1. LiBi₃O₄Br₂ (Amm2, #38): DFT-HSE06 theoretical least direct gap 3.92 eV
2. Cs₃(NO₂)₂(N₃) (Imm2, #44): DFT-HSE06 theoretical least direct gap 4.48 eV, density 2.79 g/cm³, energy above competing phases 44 meV/atom
3. rubidium yttrium selenide (RbYSe₂) (R-3m, #166): DFT-HSE06 theoretical least direct gap 3.63 eV
4. potassium barium gadolinium oxide (KBa₂GdO₄) (P-42₁c, #114): r2SCAN+rVV10 theoretical least direct gap 3.27 eV
5. rubidium scandium selenide (RbScSe₂) (R-3m, #166): HSEsol theoretical least direct gap 3.04 eV, density 4.49 g/cm³, energy above competing phases -60 meV/atom
6. BaAgS2 (C2/m): DFT-HSE06 theoretical least direct gap 2.58 eV, density 4.94 g/cm³, energy above competing phases 88 meV/atom
7. hafnium zirconium iodide (HfZr₂I₆) (C2/m, #12): DFT-HSE06 theoretical least direct gap 0.72 eV
8. sodium mercury vanadium oxide (NaHgVO₄) (Cmcm, #63): DFT-r2SCAN theoretical least direct gap 2.71 eV
9. GdCdAlTiO₆ (P2₁, #4): r2SCAN+U theoretical least direct gap 3.71 eV
10. CsIn4Br5 (I4/mmm): HSEsol theoretical least direct gap 2.13 eV, density 4.38 g/cm³, energy above competing phases 84 meV/atom
11. CsRbPtAs2 (Cmcm): DFT-HSE06 theoretical least direct gap 1.37 eV
12. LiSrVO4 (I-4): DFT-PBEsol theoretical least direct gap 3.57 eV